Simulation summary

4H-silicon carbide (P6_3mc), substitutional Ti on the Si site paired with a C monovacancy, 4H polytype, charge +1, spin 1/2, on the hexagonal site of C and the quasi-cubic site of Si, about Cs symmetry, nucleus: C with 4 Si at 1.88 to 1.90 Å, 5.74 Å from the atom with the most spin by r²SCAN on HSE06 geometries (remark: in a test radical the isotropic part was over 25% off the all-electron value) => isotropic ¹³C hyperfine coupling a 9.41 MHz, axial ¹³C hyperfine coupling b (A∥ = a + 2b) 1.36 MHz
carbon (C) (Fd-3m), F on a lattice site, charge +2, spin 1/2, about C3v symmetry, nucleus: C with 4 C at 1.53 to 1.55 Å, 2.53 Å from the atom with the most spin, mean of 3 alike, the lower in isotropic coupling's size of 2 such by PBEsol on HSE06 geometries => isotropic ¹³C hyperfine coupling a 7.95 MHz, axial ¹³C hyperfine coupling b (A∥ = a + 2b) 0.58 MHz, net spin on the atom (in its Voronoi cell) 0.004 electrons